First-principles data

Crystal	System	Theory	Remark	C_Q(¹⁷O) [MHz]
a-In–Ga–Zn–O with cation ratio In:Ga:Zn = 1:3:2	O atom (bonded to 2 Ga and 1 Zn; 3.88 Å from the defect) at interstitial H (charge +1; as a hydroxyl; nearest metals Ga at 2.3 Å, Zn at 2.4 Å, Zn at 2.7 Å, Zn at 2.7 Å and Ga at 3.2 Å)	HSE06 on r2SCAN geometries	such values missed their lab check; a learned potential made the glass	5.02
amorphous In-Ga oxide (In:Ga = 1:1)	O atom (bonded to 3 In and 1 Ga; 2.66 Å from the defect) at interstitial H (charge +1; as a hydroxyl; nearest metals Ga at 2.4 Å, In at 2.7 Å, Ga at 2.8 Å, In at 2.9 Å and In at 3.1 Å)	LAK on r2SCAN geometries	such values missed their lab check; a learned potential made the glass; includes a lasting rearrangement of the glass	1.45
amorphous In-Zn oxide (In:Zn = 1:2)	O atom (bonded to 2 In and 1 Zn at 1.90 to 2.17 Å), defect-free, quenched sample 2	r2SCAN with semicore states	such values missed their lab check; a learned potential made the glass	4.50
amorphous In-Ga-Zn oxide (In:Ga:Zn = 4:1:1)	O atom (bonded to 3 In and 1 Ga at 2.00 to 2.21 Å), defect-free, quenched sample 3	HSE06 on r2SCAN geometries	such values missed their lab check; a learned potential made the glass	2.67